DFT results

Task: estimate the GGA-PBEsol result for Ta4RhCo in P4/mcc.
Answer: density of states N(E) averaged over approximately E_F ± 0.4 eV 0.844 states/eV per atom